Simulation summary

At the r²SCAN level, InGeTe3 [P-31m] (remark: doubtful: it includes the strain energy of another functional's geometry) shows a formation energy of -0.27 eV per atom.
According to HSE06, the lithium mercury gallium selenide LiHg2GaSe4 [I-4] has a formation energy of -0.67 eV per atom.
According to LAK, CaHf2Pt3 intermetallic [P4/mmm] (remark: doubtful: it includes the strain energy of another functional's geometry) has a formation energy of -1.12 eV per atom.
According to GGA-PBEsol, In5NAs2Sb2 [R3m] has a formation energy of 0.09 eV per atom.
At the GGA-PBEsol level, Ag2Ga2STe3 [P1] (P1 ordering, 58% unlike pairs) shows a formation energy of -0.23 eV per atom.
According to MACE-MPA-0+D3(BJ) (machine-learned potential), the magnesium mercury lead arsenide MgHgPb2As4 [I-4] has a formation energy of 0.09 eV per atom.
According to PET-OMAD-S (machine-learned potential), La2Pt3Hg3 [Amm2] has a formation energy of -0.69 eV per atom.
According to r²SCAN, SnSbSe2 [P21/m] has a formation energy of -0.26 eV per atom.
According to GGA-PBEsol, In4AlP3As2 [Imm2] has a formation energy of -0.26 eV per atom.
According to BEEF-vdW, La4RhAg3 [Pmm2] has a formation energy of -0.39 eV per atom.
According to r²SCAN, Hg6S2SeTe3 [C2/m] (remark: doubtful) has a formation energy of -0.03 eV per atom.
At the GGA-PBEsol level, La5N4As [Immm] shows a formation energy of -1.30 eV per atom.
According to rMS-RPBEl, CdPd2Zn intermetallic [Fm-3m] has a formation energy of -0.42 eV per atom.
At the r²SCAN level, cubic YOH [F-43m] shows a formation energy of -2.54 eV per atom.
According to mBEEF, Sr12Ag2TlIn [Cmmm] (remark: doubtful: it includes the strain energy of another functional's geometry) has a formation energy of -0.21 eV per atom.
According to PET-OMat-S (machine-learned potential), B2 VRu [Pm-3m] (started as P4/mmm) has a formation energy of -0.22 eV per atom.
At the TM level, carbon dioxide-I (remark: doubtful: it includes the strain energy of another functional's geometry) shows a formation energy of -1.31 eV per atom.
According to r²SCAN, Ti2NbMoCo4Al4 [Cm] has a formation energy of -0.28 eV per atom.
At the GGA-PBEsol level, BaMgAg2Al intermetallic [I-4m2] shows a formation energy of -0.22 eV per atom.
At the RPA@PBEsol level, NbNiCo2 intermetallic [P4/mmm] (remark: doubtful: it includes the strain energy of another functional's geometry) shows a formation energy of -0.12 eV per atom.
At the AM05 level, the tantalum titanium germanide Ta2TiGe [Cmcm] (remark: doubtful: it includes the strain energy of another functional's geometry) shows a formation energy of -0.19 eV per atom.
At the GAM level, Fe14AlGa intermetallic [Cmmm] (remark: doubtful: it includes the strain energy of another functional's geometry) shows a formation energy of -0.01 eV per atom.
At the r²SCAN level, Hf4Fe4Cu2Rh2AlIn3 [Fmm2] (remark: not the ground state) shows a formation energy of -0.28 eV per atom.
According to optB88-vdW, TiMoGe2Si2 [F222] has a formation energy of -0.19 eV per atom.
At the GGA-PBEsol level, MnNi5In4 intermetallic [P4/mmm] shows a formation energy of -0.11 eV per atom.
At the vdW-DF-C09 level, MnFe3Pt [I4mm] (remark: doubtful: it includes the strain energy of another functional's geometry) shows a formation energy of 0.01 eV per atom.
At the GGA-PBEsol level, Cu2HgGeTe4 [Aem2] shows a formation energy of -0.04 eV per atom.
At the WC level, the barium tungsten tin oxide Ba4WSnO8 [P4/mmm] (remark: doubtful: it includes the strain energy of another functional's geometry) shows a formation energy of -2.46 eV per atom.
At the r²SCAN level, Zn2SeS [P-4m2] shows a formation energy of -0.91 eV per atom.
According to GGA-PBEsol, CsTlTcFCl5 [P42mc] has a formation energy of -1.28 eV per atom.
At the GGA-PBEsol level, Sn3Si2C3 [Fmm2] shows a formation energy of 0.63 eV per atom.
At the revTPSS level, InAlPAs [P3m1] shows a formation energy of -0.30 eV per atom.